Within HSE06, O on P's site next to S on P's site in zinc-blende InP (space group F-43m) (charge +1, spin 1/2, about Cs symmetry, nucleus: P with 4 In at 2.55 to 2.58 Å, 2.58 Å from the atom with the most spin, mean of 2 alike) (remark: this charge is never the stable one; the isotropic part lacks core polarization) is found to have a weakest principal phosphorus-31 hyperfine coupling of 102 MHz, an intermediate-magnitude principal value of the ³¹P hyperfine tensor of 104 MHz and a ³¹P HFC Azz (principal value of largest magnitude) of 145 MHz.